{"formula": "cubic LiHfPdIn", "sg": "F-43m", "xc": "DFT-r2SCAN", "formation energy from the elements [eV atom⁻¹]": -0.58}
{"formula": "WSi2N4", "sg": "P63/mmc", "xc": "DFT-r2SCAN", "formation energy from the elements [eV atom⁻¹]": -1.08}
{"formula": "orthorhombic CdSc2O4", "sg": "Pnma", "xc": "DFT-r2SCAN", "formation energy from the elements [eV atom⁻¹]": -3.06}
{"formula": "orthorhombic YTa2O6", "sg": "Pmc21", "xc": "DFT-r2SCAN", "formation energy from the elements [eV atom⁻¹]": -3.26}